- palladium tetrafluoride [I4₁md]: PBEsol ΔE_f -1.19 eV atom⁻¹
- Cr₂Ag₂SbS₆ [C2/m], (010)-oriented surface, film 10.7 angstroms in thickness: HSE06 highest spin magnetic moment among all atomic sites 2.901 μB
- SrTiVO5 [C2/c], neutral O vacancy (site 3 of 3), 32-atom cell, from the pure elements: r2SCAN E_form 5.01 eV
- Mn₃Sb, (111) film, about 9 Å thick, with rhodium in place of the outermost manganese: PBEsol electronic density of states near the Fermi level (within about 0.2 eV) 0.888 states/eV per atom, near-E_F spin polarization 18.83 %, highest spin magnetic moment among all atomic sites 2.334 μB
- Pd₂Se₃ [Pbcn]: r2SCAN+SOC electronic density of states near the Fermi level (within about 0.4 eV) 0.507 states/eV per atom
- ordered Ba₀.₂₅Sr₀.₇₅S [P4/mmm], neutral missing Sr atom (site 2 of 2), supercell size: 32 atoms: LDA (remark: doubtful: the moment doesn't fit the electron count, so bands are partly filled on this k-mesh) calculated largest energy gap near the Fermi level 2.204 eV, calculated occupied-unoccupied gap 0.000 eV
- Ti12Al2SnPb [P3m1]: HSE06 volume 17.2 A^3/atom
- FeNbGe2 [P4/nmm], (100) surface, 5.4 Å film: PBEsol surface energy σ 2.05 J/m²
- ordered InP₀.₄As₀.₆ [I4̄m2]: r2SCAN+D4 ΔE_f -0.37 eV atom⁻¹
- scandium fluoride [Pm3̄m], H on the F site, on 1 of 24 sublattice sites: r2SCAN calculated largest energy gap near the Fermi level 4.684 eV, calculated occupied-unoccupied gap 4.684 eV
- ordered PbSnSe₀.₅Te₁.₅ [R3̄m], (101̄0)-oriented surface, film 6.4 angstroms in thickness: PBEsol ionization energy 4.49 eV
- purple gold (AuAl₂), Mo on the Au site, with 6.25% molybdenum: PBEsol+DMFT maximum long-time d-shell magnetic moment in the paramagnetic phase 0.524 μB, largest instantaneous d-electron local moment 1.767 μB
- MgYCu₂ [Fm3̄m], Sc on the Y site, on 1 of 8 sublattice sites: r2SCAN electronic density of states near the Fermi level (within about 0.4 eV) 0.621 states/eV per atom
- Mg3Ir2Ag [P4/mmm]: PET-OMat-S (machine-learned potential) ΔE_f -0.30 eV atom⁻¹
- Ba2CaF6 [Immm], Sr substituting for Ba, 1 in 8: r2SCAN cell parameter a 4.194 angstrom, cell parameter along the b axis 5.955 angstrom, unit-cell edge length c 12.44 angstrom, mean dopant–neighbour distance over the 8 closest atoms 2.537 angstrom, relative variation of the volume per atom -1.632 %
- PdIn [C2/m], Hg on the In site (next to 5 In and 6 Pd), on 1 of 15 sublattice sites: r2SCAN electronic density of states near the Fermi level (within about 0.4 eV) 0.357 states/eV per atom